Relaxed structures from a DFT study of Ni(PF3)3 adsorbed on Al-terminated Ni2Al3(10-11)

They can include metastable forms and reference structures, such as a clean host or a free molecule. Learned potentials proposed many of the starting structures, and made any amorphous part.

A slab (Al96F9Ni49P3), relaxed in rev-vdW-DF2 with the first 80 atoms held:
157
Lattice="14.4624 0 0 -5.5086 13.3723 0 0 0 27.5" pbc="T T F"
Al 3.022 0.398 6
Al 11.372 2.069 6
Al 5.26 3.741 6
Al -0.852 5.412 6
Al 7.498 7.084 6
Al 1.386 8.755 6
Al 9.737 10.427 6
Al 3.625 12.099 6
Al 5.679 1.039 6.108
Al 8.526 1.554 6.054
Al -0.432 2.711 6.108
Al 2.414 3.226 6.054
Al 7.918 4.382 6.108
Al 10.764 4.897 6.054
Al 1.806 6.054 6.108
Al 4.652 6.569 6.054
Al 10.156 7.725 6.108
Al -1.46 8.24 6.054
Al 4.044 9.397 6.108
Al 6.891 9.912 6.054
Al -2.068 11.068 6.108
Al 0.779 11.583 6.054
Al 6.283 12.74 6.108
Al -5.333 13.255 6.054
Ni 1.365 1.507 7.418
Ni 9.716 3.178 7.418
Ni 3.604 4.85 7.418
Ni -2.508 6.521 7.418
Ni 5.842 8.193 7.418
Ni -0.27 9.864 7.418
Ni 8.081 11.536 7.418
Ni 1.969 13.207 7.418
Ni 10.133 0.478 7.528
Ni 4.022 2.149 7.528
Ni 12.372 3.821 7.528
Ni 6.26 5.492 7.528
Ni 0.148 7.164 7.528
Ni 8.498 8.835 7.528
Ni 2.386 10.507 7.528
Ni -3.725 12.178 7.528
Al 5.819 0.945 8.839
Al -0.292 2.617 8.839
Al 8.058 4.288 8.839
Al 1.946 5.96 8.839
Al 10.296 7.631 8.839
Al 4.184 9.303 8.839
Al -1.928 10.974 8.839
Al 6.423 12.646 8.839
Al 2.973 0.43 8.892
Al 8.477 1.587 8.946
Al 11.324 2.102 8.892
Al 2.365 3.258 8.946
Al 5.212 3.773 8.892
Al 10.716 4.929 8.946
Al -0.9 5.445 8.892
Al 4.604 6.601 8.946
Al 7.45 7.116 8.892
Al -1.508 8.273 8.946
Al 1.338 8.788 8.892
Al 6.843 9.944 8.946
Al 9.689 10.459 8.892
Al 0.73 11.616 8.946
Al 3.577 12.131 8.892
Al -5.381 13.287 8.946
Ni 10.275 0.383 10.257
Ni 4.163 2.054 10.257
Ni 12.514 3.726 10.257
Ni 6.402 5.397 10.257
Ni 0.29 7.069 10.257
Ni 8.64 8.74 10.257
Ni 2.529 10.412 10.257
Ni -3.583 12.083 10.257
Ni 12.932 1.025 10.366
Ni 6.82 2.696 10.366
Ni 0.708 4.368 10.366
Ni 9.058 6.04 10.366
Ni 2.946 7.711 10.366
Ni -3.166 9.383 10.366
Ni 5.185 11.054 10.366
Ni -0.927 12.726 10.366
Al 8.609 1.504 11.643
Al 2.497 3.172 11.641
Al 4.733 6.513 11.65
Al -1.379 8.184 11.647
Al 6.969 9.857 11.645
Al 0.862 11.53 11.645
Al -5.245 13.198 11.648
Al 5.798 0.961 11.717
Al -0.322 2.638 11.719
Al 8.028 4.307 11.729
Al 10.844 4.84 11.651
Al 1.913 5.982 11.724
Al 10.28 7.644 11.713
Al 4.158 9.322 11.72
Al -1.957 10.995 11.724
Al 6.398 12.657 11.71
Al 2.943 0.454 11.779
Al 11.285 2.131 11.768
Al 5.177 3.796 11.776
Al -0.947 5.473 11.762
Al 7.413 7.143 11.777
Al 1.302 8.812 11.778
Al 9.651 10.48 11.776
Al 3.543 12.155 11.784
Ni 13.103 0.915 13.18
Ni 6.997 2.576 13.208
Ni 0.88 4.242 13.196
Ni 9.229 5.926 13.208
Ni 3.116 7.594 13.2
Ni -2.991 9.269 13.204
Ni 5.366 10.935 13.218
Ni -0.746 12.605 13.206
Ni 1.293 1.557 13.285
Ni 9.649 3.233 13.269
Ni 3.525 4.906 13.28
Ni -2.594 6.562 13.288
Ni 5.757 8.248 13.283
Ni -0.351 9.916 13.28
Ni 7.998 11.587 13.278
Ni 1.889 13.267 13.288
Al 8.812 1.381 14.424
Al 2.704 3.038 14.421
Al 4.888 6.411 14.45
Al -1.208 8.059 14.429
Al 7.182 9.713 14.428
Al 1.056 11.395 14.43
Al -5.104 13.097 14.446
Al 3.029 0.361 14.496
Al 5.597 1.095 14.474
Al 11.409 2.078 14.496
Al -0.457 2.718 14.485
Al 5.302 3.757 14.487
Al 7.897 4.394 14.512
Al 10.987 4.736 14.47
Al -0.834 5.39 14.471
Al 1.745 6.081 14.491
Al 7.497 7.041 14.492
Al 10.075 7.784 14.464
Al 1.393 8.724 14.494
Al 3.966 9.442 14.48
Al 9.769 10.44 14.489
Al -2.111 11.1 14.496
Al 3.646 12.088 14.502
Al 6.22 12.799 14.462
Ni 12.57 3.548 16.535
F 1.319 3.602 17.207
F 10.674 6.061 17.334
F 9.701 2.128 17.418
P 11.287 2.167 17.546
P -0.112 2.97 17.506
P 12.078 5.338 17.543
F -1.467 6.632 17.504
F 11.592 0.612 17.632
F 0.316 1.443 17.563
F 11.291 2.407 19.119
F -0.068 3.229 19.071
F 11.993 5.231 19.118

A slab (Al96F9Ni49P3), relaxed in rev-vdW-DF2 with the first 80 atoms held:
157
Lattice="14.4624 0 0 -5.5086 13.3723 0 0 0 27.5" pbc="T T F"
Al 3.022 0.398 6
Al 11.372 2.069 6
Al 5.26 3.741 6
Al -0.852 5.412 6
Al 7.498 7.084 6
Al 1.386 8.755 6
Al 9.737 10.427 6
Al 3.625 12.099 6
Al 5.679 1.039 6.108
Al 8.526 1.554 6.054
Al -0.432 2.711 6.108
Al 2.414 3.226 6.054
Al 7.918 4.382 6.108
Al 10.764 4.897 6.054
Al 1.806 6.054 6.108
Al 4.652 6.569 6.054
Al 10.156 7.725 6.108
Al -1.46 8.24 6.054
Al 4.044 9.397 6.108
Al 6.891 9.912 6.054
Al -2.068 11.068 6.108
Al 0.779 11.583 6.054
Al 6.283 12.74 6.108
Al -5.333 13.255 6.054
Ni 1.365 1.507 7.418
Ni 9.716 3.178 7.418
Ni 3.604 4.85 7.418
Ni -2.508 6.521 7.418
Ni 5.842 8.193 7.418
Ni -0.27 9.864 7.418
Ni 8.081 11.536 7.418
Ni 1.969 13.207 7.418
Ni 10.133 0.478 7.528
Ni 4.022 2.149 7.528
Ni 12.372 3.821 7.528
Ni 6.26 5.492 7.528
Ni 0.148 7.164 7.528
Ni 8.498 8.835 7.528
Ni 2.386 10.507 7.528
Ni -3.725 12.178 7.528
Al 5.819 0.945 8.839
Al -0.292 2.617 8.839
Al 8.058 4.288 8.839
Al 1.946 5.96 8.839
Al 10.296 7.631 8.839
Al 4.184 9.303 8.839
Al -1.928 10.974 8.839
Al 6.423 12.646 8.839
Al 2.973 0.43 8.892
Al 8.477 1.587 8.946
Al 11.324 2.102 8.892
Al 2.365 3.258 8.946
Al 5.212 3.773 8.892
Al 10.716 4.929 8.946
Al -0.9 5.445 8.892
Al 4.604 6.601 8.946
Al 7.45 7.116 8.892
Al -1.508 8.273 8.946
Al 1.338 8.788 8.892
Al 6.843 9.944 8.946
Al 9.689 10.459 8.892
Al 0.73 11.616 8.946
Al 3.577 12.131 8.892
Al -5.381 13.287 8.946
Ni 10.275 0.383 10.257
Ni 4.163 2.054 10.257
Ni 12.514 3.726 10.257
Ni 6.402 5.397 10.257
Ni 0.29 7.069 10.257
Ni 8.64 8.74 10.257
Ni 2.529 10.412 10.257
Ni -3.583 12.083 10.257
Ni 12.932 1.025 10.366
Ni 6.82 2.696 10.366
Ni 0.708 4.368 10.366
Ni 9.058 6.04 10.366
Ni 2.946 7.711 10.366
Ni -3.166 9.383 10.366
Ni 5.185 11.054 10.366
Ni -0.927 12.726 10.366
Al 10.833 4.844 11.65
Al 4.73 6.531 11.639
Al 6.982 9.856 11.649
Al -5.265 13.2 11.642
Al 8.622 1.471 11.713
Al -0.314 2.621 11.705
Al 2.493 3.165 11.667
Al 5.161 3.828 11.717
Al 8.05 4.296 11.7
Al 1.909 5.988 11.722
Al 10.262 7.65 11.733
Al -1.372 8.189 11.658
Al 4.167 9.313 11.703
Al -1.93 10.999 11.725
Al 0.861 11.544 11.661
Al 3.525 12.145 11.733
Al 2.918 0.443 11.776
Al 5.751 0.978 11.776
Al 11.282 2.14 11.774
Al -0.943 5.468 11.778
Al 7.412 7.136 11.787
Al 1.301 8.822 11.774
Al 9.665 10.483 11.777
Al 6.373 12.683 11.751
Ni 6.956 2.593 13.12
Ni 13.105 0.887 13.235
Ni 0.847 4.26 13.192
Ni 9.239 5.911 13.233
Ni 3.133 7.593 13.215
Ni -2.988 9.276 13.194
Ni 5.367 10.939 13.167
Ni 1.901 13.27 13.227
Ni 1.265 1.581 13.291
Ni 9.568 3.193 13.338
Ni 3.505 4.912 13.251
Ni -2.596 6.563 13.289
Ni 5.744 8.257 13.295
Ni -0.339 9.946 13.314
Ni 8.031 11.579 13.267
Ni -0.698 12.627 13.299
Al -0.641 2.798 14.428
Al 5.18 3.617 14.368
Al 7.745 4.458 14.419
Al 11.093 4.61 14.395
Al 4.972 6.331 14.399
Al 3.893 9.55 14.425
Al 7.113 9.766 14.45
Al 3.748 12.28 14.382
Al -4.963 13.037 14.404
Al 3.147 0.537 14.461
Al 11.198 1.851 14.451
Al 2.564 3.134 14.491
Al -0.819 5.45 14.498
Al 1.767 6.08 14.493
Al 7.536 7.118 14.498
Al 10.127 7.747 14.504
Al -1.234 8.099 14.45
Al 1.382 8.707 14.473
Al 9.741 10.369 14.493
Al -2.182 11.178 14.455
Al 1.146 11.4 14.479
Al 6.344 12.672 14.568
Al 5.826 1.024 14.749
Al 8.451 1.517 14.78
F 0.897 11.535 16.562
Ni 7.064 1.314 16.991
F 4.903 3.678 17.421
F 9.072 3.78 17.39
P 1.536 12.736 17.598
F 10.159 1.669 17.78
P 8.699 2.286 17.807
F 3.993 1.501 17.853
P 5.404 2.226 17.857
F 2.843 11.896 17.914
F 0.651 12.216 18.805
F 5.444 2.531 19.415
F 8.665 2.57 19.371

A slab (Al96F9Ni49P3), relaxed in rev-vdW-DF2 with the first 80 atoms held:
157
Lattice="14.4624 0 0 -5.5086 13.3723 0 0 0 27.5" pbc="T T F"
Al 3.022 0.398 6
Al 11.372 2.069 6
Al 5.26 3.741 6
Al -0.852 5.412 6
Al 7.498 7.084 6
Al 1.386 8.755 6
Al 9.737 10.427 6
Al 3.625 12.099 6
Al 5.679 1.039 6.108
Al 8.526 1.554 6.054
Al -0.432 2.711 6.108
Al 2.414 3.226 6.054
Al 7.918 4.382 6.108
Al 10.764 4.897 6.054
Al 1.806 6.054 6.108
Al 4.652 6.569 6.054
Al 10.156 7.725 6.108
Al -1.46 8.24 6.054
Al 4.044 9.397 6.108
Al 6.891 9.912 6.054
Al -2.068 11.068 6.108
Al 0.779 11.583 6.054
Al 6.283 12.74 6.108
Al -5.333 13.255 6.054
Ni 1.365 1.507 7.418
Ni 9.716 3.178 7.418
Ni 3.604 4.85 7.418
Ni -2.508 6.521 7.418
Ni 5.842 8.193 7.418
Ni -0.27 9.864 7.418
Ni 8.081 11.536 7.418
Ni 1.969 13.207 7.418
Ni 10.133 0.478 7.528
Ni 4.022 2.149 7.528
Ni 12.372 3.821 7.528
Ni 6.26 5.492 7.528
Ni 0.148 7.164 7.528
Ni 8.498 8.835 7.528
Ni 2.386 10.507 7.528
Ni -3.725 12.178 7.528
Al 5.819 0.945 8.839
Al -0.292 2.617 8.839
Al 8.058 4.288 8.839
Al 1.946 5.96 8.839
Al 10.296 7.631 8.839
Al 4.184 9.303 8.839
Al -1.928 10.974 8.839
Al 6.423 12.646 8.839
Al 2.973 0.43 8.892
Al 8.477 1.587 8.946
Al 11.324 2.102 8.892
Al 2.365 3.258 8.946
Al 5.212 3.773 8.892
Al 10.716 4.929 8.946
Al -0.9 5.445 8.892
Al 4.604 6.601 8.946
Al 7.45 7.116 8.892
Al -1.508 8.273 8.946
Al 1.338 8.788 8.892
Al 6.843 9.944 8.946
Al 9.689 10.459 8.892
Al 0.73 11.616 8.946
Al 3.577 12.131 8.892
Al -5.381 13.287 8.946
Ni 10.275 0.383 10.257
Ni 4.163 2.054 10.257
Ni 12.514 3.726 10.257
Ni 6.402 5.397 10.257
Ni 0.29 7.069 10.257
Ni 8.64 8.74 10.257
Ni 2.529 10.412 10.257
Ni -3.583 12.083 10.257
Ni 12.932 1.025 10.366
Ni 6.82 2.696 10.366
Ni 0.708 4.368 10.366
Ni 9.058 6.04 10.366
Ni 2.946 7.711 10.366
Ni -3.166 9.383 10.366
Ni 5.185 11.054 10.366
Ni -0.927 12.726 10.366
Al 2.495 3.161 11.648
Al 10.843 4.835 11.647
Al -1.37 8.184 11.639
Al 6.985 9.872 11.647
Al 0.857 11.526 11.648
Al 5.793 0.961 11.716
Al 8.603 1.498 11.651
Al -0.332 2.639 11.717
Al 8.027 4.304 11.718
Al 1.929 5.981 11.706
Al 4.737 6.516 11.651
Al 10.273 7.636 11.703
Al 4.165 9.32 11.721
Al -1.972 10.999 11.74
Al 6.408 12.662 11.714
Al -5.232 13.202 11.686
Al 2.941 0.448 11.811
Al 11.282 2.124 11.774
Al 5.172 3.802 11.773
Al -0.938 5.47 11.768
Al 7.416 7.145 11.781
Al 1.307 8.81 11.778
Al 9.664 10.481 11.819
Al 3.54 12.156 11.774
Ni 13.102 0.92 13.221
Ni 1.277 1.595 13.224
Ni 6.981 2.569 13.219
Ni 0.88 4.272 13.162
Ni 9.23 5.921 13.205
Ni 3.133 7.598 13.205
Ni -2.987 9.242 13.153
Ni 5.361 10.938 13.203
Ni -0.77 12.597 13.189
Ni 9.618 3.233 13.281
Ni 3.506 4.898 13.293
Ni -2.596 6.562 13.261
Ni 5.778 8.26 13.297
Ni -0.343 9.908 13.287
Ni 8.017 11.621 13.268
Ni 1.887 13.264 13.279
Al 8.791 1.375 14.44
Al 11.012 4.726 14.435
Al 4.934 6.376 14.428
Al -1.206 8.05 14.426
Al 7.203 9.769 14.423
Al 1.014 11.429 14.439
Al 5.577 1.052 14.471
Al 11.394 2.073 14.482
Al -0.45 2.747 14.502
Al 2.586 3.071 14.504
Al 5.236 3.697 14.474
Al 7.816 4.44 14.469
Al -0.85 5.382 14.469
Al 1.721 6.114 14.451
Al 7.532 7.092 14.497
Al 10.108 7.788 14.46
Al 1.415 8.757 14.492
Al 3.993 9.439 14.483
Al -2.076 11.019 14.537
Al 3.64 12.085 14.481
Al 6.238 12.773 14.477
Al 2.983 0.38 14.565
Al 9.804 10.459 14.577
Al -5.135 13.191 14.562
Ni -3.578 12.092 16.085
P 2.245 3.329 16.956
F -0.451 12.315 17.047
F 7.808 11.757 17.158
P -2.013 12.295 17.426
P 9.375 11.824 17.478
F 1.704 4.677 17.59
F 1.336 2.311 17.738
F 3.558 3.198 17.817
F 3.556 0.178 18.402
F 9.408 10.534 18.406
F -1.883 11.193 18.565
F -5.204 12.881 18.66

A slab (Al96F9Ni49P3), relaxed in rev-vdW-DF2 with the first 80 atoms held:
157
Lattice="14.4624 0 0 -5.5086 13.3723 0 0 0 27.5" pbc="T T F"
Al 3.022 0.398 6
Al 11.372 2.069 6
Al 5.26 3.741 6
Al -0.852 5.412 6
Al 7.498 7.084 6
Al 1.386 8.755 6
Al 9.737 10.427 6
Al 3.625 12.099 6
Al 5.679 1.039 6.108
Al 8.526 1.554 6.054
Al -0.432 2.711 6.108
Al 2.414 3.226 6.054
Al 7.918 4.382 6.108
Al 10.764 4.897 6.054
Al 1.806 6.054 6.108
Al 4.652 6.569 6.054
Al 10.156 7.725 6.108
Al -1.46 8.24 6.054
Al 4.044 9.397 6.108
Al 6.891 9.912 6.054
Al -2.068 11.068 6.108
Al 0.779 11.583 6.054
Al 6.283 12.74 6.108
Al -5.333 13.255 6.054
Ni 1.365 1.507 7.418
Ni 9.716 3.178 7.418
Ni 3.604 4.85 7.418
Ni -2.508 6.521 7.418
Ni 5.842 8.193 7.418
Ni -0.27 9.864 7.418
Ni 8.081 11.536 7.418
Ni 1.969 13.207 7.418
Ni 10.133 0.478 7.528
Ni 4.022 2.149 7.528
Ni 12.372 3.821 7.528
Ni 6.26 5.492 7.528
Ni 0.148 7.164 7.528
Ni 8.498 8.835 7.528
Ni 2.386 10.507 7.528
Ni -3.725 12.178 7.528
Al 5.819 0.945 8.839
Al -0.292 2.617 8.839
Al 8.058 4.288 8.839
Al 1.946 5.96 8.839
Al 10.296 7.631 8.839
Al 4.184 9.303 8.839
Al -1.928 10.974 8.839
Al 6.423 12.646 8.839
Al 2.973 0.43 8.892
Al 8.477 1.587 8.946
Al 11.324 2.102 8.892
Al 2.365 3.258 8.946
Al 5.212 3.773 8.892
Al 10.716 4.929 8.946
Al -0.9 5.445 8.892
Al 4.604 6.601 8.946
Al 7.45 7.116 8.892
Al -1.508 8.273 8.946
Al 1.338 8.788 8.892
Al 6.843 9.944 8.946
Al 9.689 10.459 8.892
Al 0.73 11.616 8.946
Al 3.577 12.131 8.892
Al -5.381 13.287 8.946
Ni 10.275 0.383 10.257
Ni 4.163 2.054 10.257
Ni 12.514 3.726 10.257
Ni 6.402 5.397 10.257
Ni 0.29 7.069 10.257
Ni 8.64 8.74 10.257
Ni 2.529 10.412 10.257
Ni -3.583 12.083 10.257
Ni 12.932 1.025 10.366
Ni 6.82 2.696 10.366
Ni 0.708 4.368 10.366
Ni 9.058 6.04 10.366
Ni 2.946 7.711 10.366
Ni -3.166 9.383 10.366
Ni 5.185 11.054 10.366
Ni -0.927 12.726 10.366
Al 8.614 1.497 11.648
Al 2.497 3.175 11.643
Al 10.848 4.844 11.641
Al -1.379 8.184 11.65
Al 6.971 9.855 11.647
Al 0.857 11.528 11.645
Al -5.25 13.201 11.645
Al 5.794 0.957 11.711
Al -0.314 2.632 11.717
Al 8.028 4.309 11.719
Al 1.916 5.979 11.729
Al 4.732 6.511 11.651
Al 10.263 7.654 11.724
Al 4.168 9.315 11.712
Al -1.954 10.994 11.72
Al 6.393 12.666 11.724
Al 2.939 0.454 11.784
Al 11.293 2.126 11.779
Al 5.173 3.803 11.767
Al -0.935 5.468 11.776
Al 7.403 7.144 11.761
Al 1.301 8.814 11.777
Al 9.653 10.484 11.778
Al 3.539 12.152 11.775
Ni 13.113 0.904 13.206
Ni 6.991 2.586 13.18
Ni 0.885 4.248 13.208
Ni 9.23 5.913 13.197
Ni 3.117 7.598 13.208
Ni -2.996 9.265 13.2
Ni 5.36 10.941 13.204
Ni -0.746 12.606 13.218
Ni 1.286 1.566 13.288
Ni 9.643 3.229 13.286
Ni 3.536 4.904 13.268
Ni -2.587 6.577 13.28
Ni 5.756 8.234 13.287
Ni -0.355 9.92 13.283
Ni 8 11.587 13.28
Ni 1.886 13.258 13.278
Al 8.756 1.397 14.446
Al 2.7 3.054 14.424
Al 11.054 4.709 14.422
Al -1.224 8.083 14.45
Al 7.143 9.73 14.428
Al 1.07 11.385 14.428
Al -5.055 13.066 14.43
Al 3.043 0.388 14.502
Al 5.618 1.097 14.463
Al 11.38 2.033 14.496
Al -0.515 2.766 14.475
Al 5.296 3.749 14.495
Al 7.892 4.39 14.485
Al -0.81 5.428 14.487
Al 1.785 6.066 14.512
Al 4.874 6.407 14.47
Al 7.515 7.061 14.471
Al 10.095 7.753 14.491
Al 1.384 8.712 14.492
Al 3.962 9.456 14.463
Al 9.743 10.395 14.494
Al -2.147 11.114 14.479
Al 3.657 12.112 14.489
Al 6.24 12.771 14.496
Ni 6.454 5.225 16.534
F 9.661 5.242 17.217
F 4.62 7.788 17.324
F 3.562 3.841 17.401
P 5.147 3.866 17.544
P 8.225 4.617 17.506
P 6.001 7.024 17.543
F 6.955 8.291 17.516
F 5.436 2.309 17.644
F 8.641 3.086 17.552
F 5.138 4.118 19.115
F 8.267 4.863 19.074
F 5.898 6.916 19.116
